DFT results

MgCrF6 in R-3, (01-12) surface, ending in F over 2 F / r2SCAN+U / filled surface states above valence top 0.36 eV / tensile surface stress averaged over directions 0.1 N/m
BiNiO3 in P21/m, (121) surface, ending in 3 O over O, from the bulk band edges / hybrid DFT (HSE06) / ionization potential 6.72 eV
SrSn(PO₄)₂ in C2/c, #15, electron self-trapping / DFT (r2SCAN) / trapping energy 1.01 eV / level below conduction band 2.79 eV / distortion energy 1.78 eV / hopping barrier 0.61 eV
Mg2GeO4 in Imma, Al on Mg's site, site 4c at 0.25 0.25 0.25 / r2SCAN with HSE06 band edges (remark: further charges may be stable) / unpaired electrons (charge +1) 0.00 / unpaired electrons (charge 0) 1
Bi1.467As0.533Te3 in R-3m, random alloy / r2SCAN+rVV10 / mixing energy 11.8 meV/atom / interaction parameter 0.151 eV per shared site / density 7.20 g/cm³ / volume above Vegard's law 1.3 %
CuScS₂ in P3m1, #156, Cu-on-Sc antisite defect, in the growth that favours it most / r2SCAN with HSE06 band edges (remark: further charges may be stable) / formation energy with Fermi level in mid gap -0.08 eV
B in Pnnm, Al on B's site, site 4g at 0.33 0.98 0 / r2SCAN with HSE06 band edges / zero phonon line (electron capture at charge +1) 1.28 eV / relaxation energy (electron capture at charge +1) 0.23 eV / mean phonon energy (electron capture at charge +1) 81 meV / lower bound on the Huang Rhys factor (electron capture at charge +1) 2.8 / classical barrier to nonradiative capture (electron capture at charge +1) 1.23 eV / emission peak if radiative (electron capture at charge +1) 1.05 eV
SrRu₃O₉ in P2₁/m, #11, (010) face, outermost layer SrO₃, subsurface 3 O and, on the other side, outermost layer 3 O, subsurface 3 Ru / DFT (r2SCAN) / mean surface energy 0.91 J/m² / mean tensile surface stress averaged over directions 1.0 N/m
Sc₂Pd₂In in P4/mbm, #127, (100) face, outermost layer half a layer of In, subsurface Pd / DFT (r2SCAN) / tensile surface stress averaged over directions 1.3 N/m
BaCu₂GeS₄ in P3₁21, #152, Ge-on-Cu antisite defect / r2SCAN with HSE06 band edges / emission width at 300 K (hole capture at charge 0) 0.37 eV
In₂O₃, Na interstitial migration, bixbyite, +1 charge state / hybrid DFT (HSE06) (remark: this method missed its lab check) / migration barrier (in all three dimensions) 1.14 eV
Zn₃V₄(PO₄)₆ in P-1, #2, (010) face, outermost layer O (out of VO₃), subsurface VO₂ (out of VO₃) and P, from the bulk band edges / hybrid DFT (HSE06) / electron affinity 3.85 eV
NaCu(SO₄)F in C2/c, #15, (100) face, outermost layer O, subsurface O and NaCuSF / DFT (r2SCAN) / tensile surface stress averaged over directions 0.4 N/m
antiperovskite Co₄N, (111) face, outermost layer N, subsurface 4 Co / DFT (r2SCAN) / work function 5.72 eV
rutile SnO2 in P42/mnm, Al on Sn's site next to Ga on Sn's site / hybrid DFT (HSE06) (remark: the host may rearrange around Al_Sn–Ga_Sn(+1); a lower state of Al_Sn–Ga_Sn(+1) may be missing) / net spin moment (charge +1) 1 μB
Rb2ZrMo3O12 in C2/c, (100) surface, ending in O over O and Rb / DFT (r2SCAN) / tensile surface stress averaged over directions 0.2 N/m
Y2MgSe4 in Fd-3m, Al on Mg's site, in the growth that favours it most / r2SCAN+rVV10 with HSE06 band edges / formation energy with Fermi level at valence band top (charge +1) -1.41 eV / formation energy with Fermi level at valence band top (charge 0) 0.72 eV
hexagonal La₂O₃ in P-3m1, #164, pair made of a substitutional Ge impurity at the La site and a substitutional Ge impurity at the La site / DFT (r2SCAN) / transition level above valence band (+2/0) 2.20 eV / transition level above valence band (0/-2) 2.89 eV
MgFe2O4 in Cmcm, (001) surface, ending in MgO over O, from the bulk band edges / hybrid DFT (HSE06) / ionization potential 7.16 eV
K2MgH4 in I4/mmm, Sc on Mg's site / r2SCAN with HSE06 band edges / zero phonon line (hole capture at charge 0) 2.89 eV / relaxation energy (hole capture at charge 0) 0.72 eV / mean phonon energy (hole capture at charge 0) 141 meV / lower bound on the Huang Rhys factor (hole capture at charge 0) 5.1 / classical barrier to nonradiative capture (hole capture at charge 0) 1.62 eV / emission peak if radiative (hole capture at charge 0) 2.17 eV
Mg₆Bi₂PN in Fm-3m, #225, (100) face, outermost layer half a layer of Bi, subsurface Mg, from the bulk band edges / hybrid DFT (HSE06) / ionization potential 4.46 eV
K₂Ge(IO₃)₆ in R-3, #148, substitutional As impurity at the Ge site, in equilibrium with the phases into which the crystal would decompose / r2SCAN with HSE06 band edges / formation energy with Fermi level in mid gap 0.90 eV
wurtzite GaN, pair made of a substitutional Li impurity at the Ga site and a substitutional O impurity at the N site / DFT (r2SCAN) / binding energy (positive if they attract) (Li_Ga(0) + O_N(+1) → Li_Ga–O_N(+1)) 0.90 eV / binding energy (positive if they attract) (Li_Ga(-1) + O_N(+1) → Li_Ga–O_N(0)) 1.27 eV / binding energy (positive if they attract) (Li_Ga(-2) + O_N(+1) → Li_Ga–O_N(-1)) 1.69 eV
Ba₂Bi₂O₇ in Imma, #74, substitutional Cl impurity at the O site, site 4e at 0 0.25 0.85 / hybrid DFT (HSE06) (remark: further charges may be stable) / transition level above valence band (+1/0) 1.42 eV / transition level below conduction band (+1/0) 0.01 eV